Computed values

Ba2HfTaO6 (P4/mmm), +1% biaxial strain in the (110) plane
functional: r2SCAN
computed electronic band gap: 0.00 eV

ordered Hf3Sn0.5Si0.5 (Pm-3), using the Hf6WSi cell parameters
functional: PBEsol
νH: 0.328
longitudinal sound speed in the polycrystalline material: 4.053 km/s
polycrystalline shear wave velocity: 2.052 km/s
Debye characteristic temperature from elastic data: 255.7 K

Mg2SrUO6 (R-3)
functional: DD-r2SCANH
computed smallest direct gap: 5.316 eV

CrMoN3V (P3m1), using the CrVZrN3 cell parameters
functional: r2SCAN
magnetization M: 0.56 μB per atom

Bi3CsMg4 (P4/mmm)
functional: PBEsol
atomic volume: 32.8 Å^3/atom

CoNiPtTa (F-43m)
functional: HSE06
enthalpy of formation: -0.09 eV/atom

Y3Si5N9O (Pbcm)
functional: HSE06
computed smallest direct gap: 4.341 eV

BrO2U (Cmcm)
functional: rVV10
first-shell Br bond distance (max.): 3.062 Å

3R-MoSSe (R3m)
functional: optB88-vdW
enthalpy of formation: -0.85 eV/atom

ScSb3Se4Te2, sheet, +1% uniaxial strain in its plane, at right angles to a shortest lattice vector
functional: r2SCAN
average electron effective mass: 0.21 mₑ

Al8Hf (I4/mmm)
functional: LDA (VWN)
computed electronic band gap: 0.00 eV

ordered Hg0.4Zn0.6Se (R3m)
functional: SevenNet-0 (machine-learned potential)
Voigt–Reuss–Hill shear modulus: 14.70 GPa
Hill-averaged Young's modulus: 40.10 GPa
elastic stiffness c11: 70.72 GPa
elastic stiffness c12: 38.34 GPa
elastic stiffness c13: 34.37 GPa
elastic stiffness c33: 89.18 GPa

Se2Sr2Te (I4/mmm), P = 1 GPa
functional: PET-MAD-S 1.6+D3(BJ) (machine-learned potential)
atomic volume: 29.3 Å^3/atom

CoNiAgCu (Pmm2), +1% uniaxial strain along [001]
functional: PBEsol+DMFT
maximum dynamically screened moment of a d shell in the paramagnetic state: 1.375 μB
largest instantaneous d-shell moment m_inst: 1.758 μB
mass enhancement m*/m: 4.174

NiPt2 (P-3m1)
functional: SOGGA11
magnetization M: 0.47 μB per atom

LiMgPbPd (F-43m)
functional: MACE-MPA-0 (machine-learned potential)
enthalpy of formation: -0.43 eV/atom

BrCaPSr (R3m)
functional: r2SCAN
bulk modulus B: 35 GPa

S4Se2TiZr2 (Cm)
functional: HSE06+D3(BJ)
computed electronic band gap: 1.06 eV

CsIO3 (R3m), under biaxial strain of -1.6% in the (0001) plane
functional: PBEsol
energy relative to the unstrained structure: 2.213 meV atom⁻¹
direction-averaged in-plane stress σip (positive for tension): -1.046 GPa

Au3Ir (Pm-3m)
functional: PET-OMat-S (machine-learned potential)
bulk modulus B: 178 GPa

C8H7SbTe2 (P21)
functional: r2SCAN+D3(BJ)
density: 3.163 g/cm^3
average distance from each atom to its closest neighbor: 1.312 Å
a-axis length: 3.784 Å
lattice parameter b: 11.31 Å
lattice constant c: 11.87 Å
interaxial angle β in the conventional cell: 97.14 °

ZrTi2NiSi4 (Pm), -2.4% biaxial strain in the (001) plane
functional: PBEsol
atomic volume: 15.0 Å^3/atom

Au6GaZn (Pmmm)
functional: r2SCAN
remark: doubtful: it includes the strain energy of another functional's geometry
relative energy vs. Fmmm ordering: -0.864 meV atom⁻¹

TiTa15 (Pm-3m)
functional: PET-OMat-S (machine-learned potential)
enthalpy of formation: 0.01 eV/atom